First-principles data

| crystal | space group | case | functional | result |
|---|---|---|---|---|
| Ir4Rh4Ni | I4/mmm | (110) surface, 11.3 Å film | r2SCAN | DOS near EF (about ±0.2 eV) 1.239 states/eV per atom |
| Ni2 Pt1 Rh1 | I-4m2, #119 | - | TASK | DOS near EF (about ±0.2 eV) 0.953 states/eV per atom; mean Fermi speed 3.251 10⁵ m/s; spin polarization near the Fermi level -69.63 %; maximum spin magnetic moment on a single atom 0.970 μB |